Calculated properties

Formula & System & Method & Remark & Ga 2p3/2 BE (vs. E_vac of the adsorbate-free surface, one-point calibration to experiment) [eV] \\
\hline
amorphous InGaZnO4 with a surface OH density of 6.9 nm⁻² & surface Ga atom (bonded to 4 O, and to Cl of the adsorbate; 1.0 Å below the adsorbate-free surface's top heavy atom) beside the adsorbed product of the step O-H* + HfCl4 → O-HfCl3* + HCl, coverage 0.86 × 10¹⁴ cm⁻² & HSE06 ΔSCF on r2SCAN+rVV10 geometries & its lab check passed, but had no case like this; one small patch, and a learned potential made the glass; the surface is metastable, as it has a lower form; its calibration, in a metal, may not carry over; the product may have lower forms & 1122.75 \\